Computed values

Task: estimate the HSE result for Ag3TeS3F (R3m).
Answer: formation enthalpy -0.37 eV atom⁻¹

Task: estimate the TM result for Sn₃P₂Se₆ (P3̄).
Answer: formation enthalpy -0.22 eV atom⁻¹

Task: estimate the OFR2 result for NbTa₃TiC₄ (Cm) (remark: doubtful: it includes the strain energy of another functional's geometry).
Answer: formation enthalpy -0.78 eV atom⁻¹

Q: What does vdW-DF-cx give for Bi₃SbTe₂ (C2/c) (remark: doubtful: it includes the strain energy of another functional's geometry)?
A: The formation enthalpy is -0.06 eV atom⁻¹.

Q: What does r²SCAN give for Sn₂Pd₄MgSr (R3̄m)?
A: The formation enthalpy is -0.69 eV atom⁻¹.

Task: estimate the HSE06+D3(BJ) result for Ti2SnS4Te2 (Cm).
Answer: formation enthalpy -0.95 eV atom⁻¹

Task: estimate the DFT-LDA result for In₆As₅Sb (P4̄m2).
Answer: formation enthalpy -0.18 eV atom⁻¹

Q: What does r²SCAN give for CsRbCaH4 (Cmcm)?
A: The formation enthalpy is -0.44 eV atom⁻¹.

Task: estimate the PET-OMAD-S (machine-learned potential) result for GaAuZr₄N₂ (P6̄m2).
Answer: formation enthalpy -1.27 eV atom⁻¹

Task: estimate the MACE-MPA-0 (machine-learned potential) result for Pt₃NiNb₈ (I4mm).
Answer: formation enthalpy -0.34 eV atom⁻¹

Q: What does GGA-PBEsol give for YZr2Zn (P4mm)?
A: The formation enthalpy is -0.11 eV atom⁻¹.

Task: estimate the HSE result for AlPd₂Y₂ (P4/mbm) (remark: doubtful: it includes the strain energy of another functional's geometry).
Answer: formation enthalpy -0.96 eV atom⁻¹

Q: What does r²SCAN give for ZrAgYS₄ (Imma)?
A: The formation enthalpy is -1.70 eV atom⁻¹.

Task: estimate the SevenNet-l3i5 (machine-learned potential) result for AuAgPd₂Sb₈ (I4/mmm).
Answer: formation enthalpy -0.07 eV atom⁻¹

Q: What does r²SCAN give for monazite-type CaSeO₄ (P2₁/c)?
A: The formation enthalpy is -1.81 eV atom⁻¹.
Experiment gives CaSeO4 (phase not stated) a formation enthalpy of -1112.1 kJ/mol (powder, 298 K, solution calorimetry).

Q: What does GGA-PBEsol give for Sn₃Pb₅SeTe₇ (R3m)?
A: The formation enthalpy is -0.36 eV atom⁻¹.